First-principles data

We ran HSEsol+SOC on rutile tungsten dioxide (-1% biaxial strain in the (100) plane) and found that its theoretical Eg is 0.00 eV.